First-principles data

rev-vdW-DF2//r2SCAN+rVV10 predicts that N2H4 adsorbed on F-terminated Si(100)-(2×1) with one F per dimer atom (non-dissociative adsorption, θ = 0.85 nm⁻²) (remark: not checked against measurements) has an E_slab+ads − E_slab − E_ads,free of -0.71 eV. RPA@PBEsol//r2SCAN+rVV10 predicts that HfCl4 adsorbed on α-quartz SiO2(10-10) with 7.6 vicinal silanols per nm² (non-dissociative adsorption, θ = 0.76 nm⁻²) (remark: not checked against measurements) has an E_slab+ads − E_slab − E_ads,free of -0.81 eV. RPBE-D3//r2SCAN+rVV10 predicts that NbCl5/fluorinated m-HfO2(-111) (18.3 F nm⁻²) (non-dissociative adsorption, θ = 0.76 nm⁻²) (remark: not checked against measurements; partly dissociated, with a bond stretched by over 18%; the surface is metastable, as it has a lower form; a bond of the surface opens) has an E_slab+ads − E_slab − E_ads,free of -1.13 eV.